ordered Hf0.25Zr0.5Ti0.25O2 in Cmm2, orthorhombic
functional: PET-OMAD-S (machine-learned potential)
remark: without LO-TO splitting
maximum zone-center phonon frequency (no LO-TO splitting): 768 cm⁻¹

gallia in R-3, rhombohedral
functional: GGA-PBEsol
bulk modulus K: 175 GPa
measured: Ga2O3 (β, C2/m): bulk modulus 185 GPa (298 K, Voigt average of measured single-crystal stiffnesses)

Ru2Co2PtNi in P4/mmm
functional: r²SCAN
lowest optical phonon frequency at Γ (imaginary shown as negative): 96.10 cm⁻¹

CsLuRuH6 in F-43m, cubic
functional: HSE06+BSE
remark: doubtful
E_b^exc of the direct-exciton ground state: 0.838 eV
lowest bright exciton energy: 2.592 eV

Sr4SnP in P4/mmm, tetragonal
functional: GGA-PBEsol
volume: 35.8 A^3/atom

InSbF6 in C2/m, monoclinic, +1.5% shear deformation between [100] and [010]
functional: r²SCAN
lowest optical phonon frequency at Γ (imaginary shown as negative): 47.45 cm⁻¹
mean electronic dielectric constant ε_∞: 2.594
long-wavelength refractive index n_∞ averaged over polarisation directions: 1.611

LaCo2Ga2 in I4/mmm, tetragonal
functional: MACE-MPA-0 (machine-learned potential)
ΔE_f: -0.42 eV per atom

NbIn3 in I4/mmm, tetragonal
functional: BEEF-vdW
ΔE_f: 0.12 eV per atom

ordered Sc0.5Al0.5N in P4/nmm, tetragonal
functional: GGA-PBEsol
ΔE_f: -1.62 eV per atom

ordered In0.5Ga0.5S in P21/m, monoclinic, +1.6% biaxial strain parallel to (010)
functional: r²SCAN
calculated band-gap energy: 1.23 eV

Sr2PtI in P21/m, monoclinic
functional: GGA-PBEsol
bulk modulus K: 34 GPa

ZrSnSSe3 in P3m1, trigonal, under 1 GPa pressure
functional: HSE06+D3
unit-cell parameter a: 3.747 Å
lattice constant c: 12.11 Å
mass density: 5.403 g/cm³
mean distance to the closest neighbouring atom: 2.639 Å
min. S–1NN distance: 2.559 Å
maximum first-shell bond length around sulfur: 2.559 Å

Sr3Cr2O6 in I4/mmm
functional: rigid-ion Morse (force field)
volume: 14.1 A^3/atom

BaCaIrAgN in Imma, -0.5% biaxial strain in the (001) plane
functional: HISS+SOC
volume: 22.5 A^3/atom

Hf2C in R-3m, rhombohedral
functional: mBEEF
electronic density of states near the Fermi level (within about 0.2 eV): 0.558 states/eV per atom
average band velocity magnitude at E_F: 3.981 10⁵ m/s

ScSbS in P4/nmm, tetragonal
functional: SevenNet-0 (machine-learned potential)
remark: without LO-TO splitting
maximum zone-center phonon frequency (no LO-TO splitting): 198 cm⁻¹

silver monofluoride in P63/mmc, hexagonal, +2.4% biaxial strain parallel to (0001), zero out-of-plane strain
functional: MS-B86bl
energy difference ΔE with respect to the unstrained lattice: 3.482 meV atom⁻¹
average in-plane normal stress (+ tensile, − compressive): 1.970 GPa

SnZn3SSe3 in P3m1, trigonal
functional: MACE-MPA-0 (machine-learned potential)
remark: without LO-TO splitting
maximum zone-center phonon frequency (no LO-TO splitting): 256 cm⁻¹

BaVNiAs2 in I-4m2, on the lattice of BaVNiP2
functional: GGA-PBEsol
net magnetization: 0.20 μB per atom

Lu2NO in R-3m, rhombohedral
functional: r²SCAN
phonon-limited basal-plane resistivity at 300 K: 12.85 μΩ·cm
phonon-limited resistivity along the c axis at 300 K: 16.00 μΩ·cm
electron-phonon coupling strength λ: 0.432
mean free path of electrons at 300 K: 9.173 nm

AlNbO4 in I-4m2, -1% biaxial strain in the (001) plane
functional: M08-HX
calculated direct gap E_g,dir: 6.307 eV

NbW2S4Te2 in Cm, monoclinic, under 4.5 GPa pressure
functional: rVV10
remark: without LO-TO splitting
maximum zone-center phonon frequency (no LO-TO splitting): 384 cm⁻¹

TiPtRhZn in I-4m2, tetragonal
functional: vdW-DF
electronic density of states near the Fermi level (within about 0.2 eV): 0.382 states/eV per atom
average band velocity magnitude at E_F: 5.181 10⁵ m/s

AgSc2AsSe2 in I-4m2, +3% uniaxial strain along [100], other dimensions held
functional: revTPSS
energy difference ΔE with respect to the unstrained lattice: 4.268 meV atom⁻¹
axial stress under uniaxial loading (tensile positive): 2.001 GPa